Calculated properties

Compound  Symmetry  Method  Remark  Enthalpy of mixing ΔH$_{mix}$ from the Immm end members K$_{2}$PtTe$_{2}$ and K$_{2}$PtSe$_{2}$ [meV per atom]
K$_{4}$Pt$_{2}$Te$_{3}$Se  Cm  MS2  doubtful: it includes the strain energy of another functional's geometry  9.699
K$_{4}$Pt$_{2}$TeSe$_{3}$  Cm  MS2  doubtful: it includes the strain energy of another functional's geometry  10.76